DFT results

MACE-MPA-0 (machine-learned potential) run on tetragonal AlTa₄W₅ [P4/mmm, tetragonal], biaxial ε_∥ = -1.2%, (100) plane finished: strain energy per atom = 6.480 meV/atom, mean biaxial stress (tension positive) = -5.269 GPa
DFT (PBEsol) run on D019 Fe₃Ga, +2% axial strain along [0001] at fixed cross-section finished: strain energy per atom = 3.852 meV/atom, tension-positive uniaxial stress = 6.166 GPa
PET-OMat-S (machine-learned potential) run on hexagonal Ga₂Ni₃Sc [P6₃/mmc, hexagonal], -2% uniaxial deformation along [0001] finished: strain energy per atom = 2.575 meV/atom, tension-positive uniaxial stress = -3.082 GPa
PET-OMat-S (machine-learned potential) run on orthorhombic AuCeOS [Cmme, orthorhombic], sheared by +5.4% between the [010] and [001] axes finished: strain energy per atom = 2.182 meV/atom, shear stress component = 0.727 GPa